the 180° domain wall on (010) in polar orthorhombic (Pca21) ZrO2, with the tetragonal pattern reversed and the polar layers in register, which is locally Pbca, at -1% biaxial strain across the polar axis / r2SCAN meta-GGA (remark: not checked against measurements) / σ_DW: -31.9 mJ/m² / domain-wall propagation barrier for one step of the whole wall, O crossing the cation plane: 177.0 mJ/m² / polarization difference across the wall, with oxygen crossing the cation plane: 133.3 μC/cm²
90° (011) domain wall with head-to-tail polarization in ferroelectric Pca2_1 Hf0.5Zr0.5O2, a twin that exchanges b and c, by the operation (-a,c,b), cations ordered in planes that alternate along a / LDA on r2SCAN+rVV10 geometries (remark: not checked against measurements) / σ_DW: 551.4 mJ/m² / wall-migration barrier for the entire wall advancing one step, each O staying in its own cation tetrahedron: 135.0 mJ/m²
180° (010) wall between ferroelectric domains of Pca21 orthorhombic HfO2, with the tetragonal pattern reversed and the polar layers in register, which is locally Pbca, strained across the polar axis by +3% along a and 0% along b / DFT (PBEsol) (remark: not checked against measurements) / σ_DW: 7.4 mJ/m² / wall-migration barrier for the entire wall advancing one step, each O staying in its own cation tetrahedron: 700.9 mJ/m² / polarisation jump ΔP across the wall, oxygen not leaving its cation tetrahedron: 95.0 μC/cm²